Calculated properties

## a shorted capacitor of tetragonal (P4mm) PbTiO3 (001) between Au(001) electrodes, 16 cation planes thick, ending in TiO2 below and PbO above, fcc Au strained to fit the film, abrupt single-domain model, polarized toward the top interface, reached by spontaneous reversal from the opposite polarity
r²SCAN+rVV10 results
remark: not checked against measurements; the electrode is strained by up to 5.7%
out-of-plane polarization of the mid-film structure, evaluated at zero field: 76.1 μC/cm2
displacement field D in the middle of the film: 74.7 μC/cm2
εzz at the film center (relative to bulk at the same in-plane lattice): -2.2 %

## the aqueous cleavage of the Si-H bond of Si(SiH3)3-H (a cluster model of silicon) by water, 1 further explicit water, in pure water, direct path with no adduct
ωB97M-V/SMD//B3LYP-D4 results
remark: this method missed its lab check; the change with temperature is unreliable
effective activation Gibbs energy at 80 °C (maximum rise above the lowest preceding minimum, reactants included): 183.2 kJ/mol
log10(k_Eyring/s⁻¹) per bond at 80 °C in pure water: -14.2
effective activation Gibbs energy at 160 °C (maximum rise above the lowest preceding minimum, reactants included): 194.9 kJ/mol
log10(k_Eyring/s⁻¹) per bond at 160 °C in pure water: -10.5

## single I_Si substitution 4.5 Å below the Si-terminated (10-11) surface of hexagonal MoSi2
BEEF-vdW on rescaled rev-vdW-DF2 geometries results
remark: the same calculation in rev-vdW-DF2 missed its lab check on pure metals
E_sub (I from HI(g) − ½H2(g), Si to Si(s)): 4.71 eV

## amorphous SiO2 with surface densities of 2.1 OSi(CH3)3 and 2.1 OH per nm², C atom (in C6H10; bonded to 2 C, and to C of the surface) of reacted 3-hexyne (turned into C7H13 (with CH3 from the slab, on Si)), surface concentration Γ = 0.69 nm⁻²
PBEsol ΔSCF on r²SCAN+rVV10 geometries results
remark: not checked against measurements; one small patch, and a learned potential made the glass; the surface is metastable, as it has a lower form; other products may be lower
core-level C 1s binding-energy shift (relative to C bonded to 2 C in gaseous hexyne): -0.63 eV

## a-Al2O3 functionalized with OH at 7.2 groups/nm², surface Al atom (bonded to 4 O, and to N of the adsorbate; 1.8 Å below the adsorbate-free surface's top heavy atom) beside intact adsorbed Zr(NMe2)4, surface concentration Γ = 0.45 nm⁻²
PBEsol ΔSCF on r²SCAN+rVV10 geometries results
remark: its lab check passed, but had no case like this; one small patch, and a learned potential made the glass; the surface is metastable, as it has a lower form; its calibration, in a metal, may not carry over; at best metastable, as a reacted form is lower
BE(Al 2p3/2) relative to E_vac of the surface prior to adsorption (single-line experimental calibration): 79.10 eV

## wurtzite zinc oxide, N(O)-V(Zn) associate, total magnetic moment 2 μB for q = -1 and 1 μB for q = -2
r2SCAN results
remark: one charge is never the lowest (negative U); such energies were too low in their lab check
vertical emission energy for radiative capture of an electron by the defect in charge state -1: 0.14 eV
vertical defect-to-conduction-band transition energy, initial charge -2: 0.85 eV
Eem for hole capture at q = -2 (vertical, if radiative): 0.41 eV
E_opt (vertical), hole photoionization to the valence band from charge -1: 1.12 eV

## SiH2I2 on Cl-terminated Si0.5Ge0.5(100)-(2×1), with one Cl per dimer atom, undissociated, 0.82 molecules/nm²
HSE06-D3//r²SCAN+rVV10 results
remark: not checked against measurements; one random arrangement of the alloy; at best metastable, as a reacted form is lower in r2SCAN+rVV10
adsorbate binding energy Eb (more negative = stronger binding): -0.47 eV

## tungsten disilicide (space group I4/mmm), Zr(Si) center
PBEsol on r²SCAN geometries results
remark: not checked against measurements; may not be converged with the cell's size
solution energy of Zr relative to bulk Zr and bulk Si: 2.48 eV

## MoOCl4 adsorbed on I-precovered (5.2 nm⁻²) Si-terminated Mo3Si(110), surface cell area 1.35 nm²
rev-vdW-DF2 results
closest Cl(ads)–Mo(surf) contact: 2.46 angstrom
closest O(ads)–Si(surf) contact: 1.72 angstrom
largest Mo-Cl bond length inside the adsorbate: 2.54 angstrom
Mo-O bond length of the adsorbed species: 1.84 angstrom

## amorphous phase of In-Ga-Zn-O with 2:1:2 cation stoichiometry, O atom (bonded to 2 In and 1 Ga; 3.44 Å from the defect) at interstitial H (charge -1; as H on metal; nearest metals Zn at 1.6 Å, Ga at 1.8 Å, In at 2.8 Å, In at 3.1 Å and In at 3.3 Å)
r2SCAN results
remark: not checked against measurements; a learned potential made the glass; usually not the lowest form at this charge; without the cell's charged background, about 0.2 eV higher per unit of positive charge; with the core hole its sign may differ
initial-state O 1s core-level binding energy shift relative to the O average in the defect-free film: 0.45 eV
initial-state O 1s core-level binding energy shift relative to the same atom in the defect-free structure: 0.04 eV

## O vacancy in the near-interface region of SiO2 on polar-face GaN, 1.2 Å into amorphous SiO2 from interface 1 (Ga face, (0001), of GaN)
HSE06 results
remark: one site in one model; a metastable level; this method missed its lab check
trap energy ET − EV for the +2/+1 transition, with respect to the GaN valence band: 2.62 eV
trap energy ET − EV for the +1/0 transition, with respect to the GaN valence band: 2.04 eV

## Al–(Me-amd) bond cleavage in Al(Me-amd)(CH3)* on Co(0001), giving Al(CH3)* + Me-amd*, Me-amd: N,N'-dimethylacetamidinate
r²SCAN+rVV10//rev-vdW-DF2 results
remark: this method puts whole depositions too far uphill
energy change of the surface reaction, each species adsorbed on its own: 0.18 eV